{"formula": "langbeinite-type Cs2Mg2Mo3O12", "xc": "r2SCAN+rVV10", "density [g/cm³]": 4.20, "energy above competing phases [meV/atom]": -19, "cohesive energy [eV/atom]": 5.49}
{"formula": "RbKSi2H6", "sg": "R-3m, No. 166", "xc": "r2SCAN+U ΔSCF estimate (by force constants at a structure that a learned potential relaxed and DFT didn't)", "estimated Stokes shift of Eu²⁺ [eV]": 0.46, "estimated width of Eu²⁺'s emission band at 300 K [meV]": 285}
{"formula": "Sr2PBr", "sg": "R-3m, No. 166", "xc": "r2SCAN+rVV10", "volume [Å³ per atom]": 31.3}
{"formula": "tetragonal LaVO4", "sg": "I4_1/amd, No. 141", "xc": "r2SCAN", "mean surface energy of the equilibrium shape [J/m²]": 0.65, "share of the equilibrium shape on its main form of face [%]": 69, "flatness of the equilibrium shape": 1, "elongation of the equilibrium shape": 1.88, "sphericity of the equilibrium shape": 0.83, "formation energy of a 5 nm particle [eV per atom]": -3.197}
{"formula": "CaLa2PtGe2", "sg": "Pnma", "case": "(201) surface", "xc": "r2SCAN", "work function [eV]": 3.11}
{"formula": "In2CrGeO8", "sg": "Amm2, No. 38", "xc": "r2SCAN", "theoretical band gap [eV]": 1.60}
{"formula": "LaNb4", "sg": "P4/nmm, No. 129", "case": "spin-unpolarized", "xc": "PBE", "volume [Å³ per atom]": 21.3}
{"formula": "SrAuIn", "sg": "Pnma", "case": "(101) surface", "xc": "r2SCAN+rVV10", "work function [eV]": 2.63}
{"formula": "Ba3ErRhO6", "sg": "R-3c, No. 167", "xc": "r2SCAN", "volume [Å³ per atom]": 15.9}
{"formula": "Mg6MoH12", "sg": "R-3, No. 148", "xc": "r2SCAN+rVV10", "formation energy [eV per atom]": -0.22}
{"formula": "LaCuSe2", "sg": "P2_1/c, No. 14", "xc": "r2SCAN", "density [g/cm³]": 6.40, "energy above competing phases [meV/atom]": -17, "cohesive energy [eV/atom]": 4.77, "experimental value": "density 6.65 g/cm³ (monoclinic, X-ray)"}
{"formula": "BaIr2As2", "sg": "I4/mmm, No. 139", "case": "(001) face, another cut of the same face", "xc": "r2SCAN", "surface energy [J/m²]": 0.69}